Computed values

Compound & Space group & Case & Method & Remark & Result & expt. \\
\hline
La4WSi5O18 & P1 & - & DFT (r2SCAN) & - & ρ$_{calc}$ 4.82 g cm⁻³; cohesive energy of the solid 6.67 eV atom⁻¹ & - \\
O$_5$V$_3$ & No. 13 & - & r2SCAN+U & - & ρ$_{calc}$ 4.69 g cm⁻³; ΔE vs. competing phases -10 meV/atom & density 4.73 g/cm³ \\
Ni$_3$O$_8$SbZn$_2$ & No. 12 & (10-11)-oriented surface & DFT (r2SCAN) & - & WF 4.26 eV & - \\
Co$_3$Pd & No. 194 & isolated Tb solute atom & DFT (r2SCAN) & - & Tb solution enthalpy 0.67 eV; ΔH$_{sol}$(Tb) at saturation 4.27 eV; Tb impurity relaxation volume Ω$_{rel}$ 15.4 Å³ & - \\
BaSrZrSnO6 & F-43m & - & DFT (r2SCAN) & - & mean atomic volume 14.1 Å³ per atom & - \\
Al$_2$CHf$_4$N & No. 164 & (10-10)-oriented surface & DFT (r2SCAN) & - & surface energy σ 1.82 J m-2 & - \\
Pd3Se4 & Fd-3m & (111) surface & RPBE & - & E$_{ads}$(H) from RPBE 0.35 eV; OH adsorption energy (RPBE) 0.87 eV; E$_{ads}$(H) − E$_{ads}$(OH) (RPBE) -0.52 eV & - \\
Sb$_3$Te$_6$Y & No. 11 & (10-2)-oriented surface & r2SCAN+rVV10 & - & surface energy σ 0.28 J m-2 & - \\
GeSi$_3$Ti$_2$ & No. 59 & (113)-oriented surface & DFT (r2SCAN) & - & WF 4.47 eV & - \\
Co$_2$PdPt$_3$ & No. 123 & - & DFT (r2SCAN) & - & ρ$_{calc}$ 16.10 g cm⁻³; ΔE vs. competing phases 1 meV/atom; cohesive energy of the solid 5.23 eV atom⁻¹; Fermi-level density of states 0.77 per eV per atom & - \\
GaAl15C8S8 & C2 & - & r2SCANh & - & mean atomic volume 15.2 Å³ per atom & - \\
CdPt$_5$Si & No. 123 & - & DFT (r2SCAN) & - & ρ$_{calc}$ 16.69 g cm⁻³; ΔE vs. competing phases 16 meV/atom; cohesive energy of the solid 5.35 eV atom⁻¹; Fermi-level density of states 0.62 per eV per atom & - \\
Na3Sr2TaO6 & C2/m & - & DFT (r2SCAN) & - & clamped-ion permittivity ε$_∞$ computed with the r2SCAN functional 3.28 & - \\
FO$_3$TiY & No. 12 & - & hybrid DFT (HSE06) & - & calculated electronic band gap 5.27 eV & - \\
As$_2$STe$_2$ & No. 166 & - & r2SCAN+rVV10 & - & elongation of the Wulff polyhedron 1; flatness of the equilibrium crystal habit 1.79; area fraction of the dominant facet family in the Wulff shape 33 %; ⟨γ⟩_Wulff 0.25 J m-2; nanoparticle formation energy (size 5 nm) 0.015 eV atom⁻¹; equilibrium morphology sphericity 0.87 & - \\
Ir$_2$O$_6$Th & No. 162 & (10-12)-oriented surface & DFT (r2SCAN) & - & surface energy σ 1.31 J m-2 & - \\
HfO$_4$Sr$_2$ & No. 138 & Sc atom occupying a Hf lattice site ($\mathrm{Sc_{Hf}}$) & r2SCAN, against HSE06's band edges & - & acceptor level above the VBM 1.15 eV; deepest defect energy level (above the VBM or below the CBM, whichever is closer) 1.15 eV; peak emission energy E$_{em}$ of the defect 3.20 eV; classical carrier capture barrier ΔE$_b$ 2.38 eV & - \\
Si$_{18}$Ta$_2$W$_7$ & No. 131 & without spin polarization & DFT (r2SCAN) & - & ρ$_{calc}$ 9.71 g cm⁻³; cohesive energy of the solid 6.09 eV atom⁻¹; Fermi-level density of states 0.214 per eV per atom & - \\
Al$_4$LaMg & No. 191 & (11-24)-oriented surface & DFT (r2SCAN) & - & surface energy σ 1.06 J m-2 & - \\
Cu2GaTe3 & Imm2 & - & DFT (r2SCAN) & - & E$_f$ -0.26 eV atom⁻¹ & - \\
CaGa$_2$P$_2$ & No. 194 & - & r2SCAN+rVV10 & - & ρ$_{calc}$ 3.87 g cm⁻³; ΔE vs. competing phases -35 meV/atom; cohesive energy of the solid 3.89 eV atom⁻¹ & density 3.853 g/cm³ (hexagonal, single crystal, 200 K, X-ray density) \\
As$_7$In$_8$Sb & No. 216 & - & DFT (r2SCAN) & - & mean atomic volume 29.3 Å³ per atom & - \\
O$_5$Sc$_2$Ti & No. 36 & - & hybrid DFT (HSE06) & - & calculated electronic band gap 4.98 eV & - \\
AcAlO3 & Pm-3m & start: r²SCAN & GW (G0W0 from r2SCAN) & - & calculated electronic band gap 6.24 eV & - \\
Ag4AuZn4 & I4/mmm & - & DFT (r2SCAN) & - & mean atomic volume 15.8 Å³ per atom & - \\
Ca$_2$In$_2$O$_5$ & No. 46 & - & HSE06 with spin-orbit coupling where it matters, over all directions & - & electron effective mass 0.37 m_0 & - \\
AgHf$_5$Sn$_3$ & No. 193 & (10-11)-oriented surface & r2SCAN+rVV10 & perhaps lowered by a distortion & surface energy σ 1.79 J m-2 & - \\
O$_{32}$SnTi$_7$Zn$_{16}$ & No. 12 & - & r2SCANh & - & calculated band gap with SOC 2.94 eV; ρ$_{calc}$ 5.52 g cm⁻³; ΔE vs. competing phases 32 meV/atom & - \\
Cu$_{20}$Sb$_{11}$Tb$_3$ & No. 216 & - & DFT (r2SCAN) & - & modulus of rigidity 28 GPa; elastic modulus (E) 77 GPa & - \\
CaMgGe2O6 & C2/c & - & DFT (r2SCAN) & - & mean atomic volume 11.9 Å³ per atom & - \\
Be$_{15}$Cu$_8$Ga$_8$InTe$_{32}$ & No. 81 & - & HSEsol & - & magnetization M 0.00 μB/atom & - \\
GaHo$_3$S$_6$ & No. 36 & - & DFT (r2SCAN) & - & modulus of rigidity 34 GPa; elastic modulus (E) 89 GPa & - \\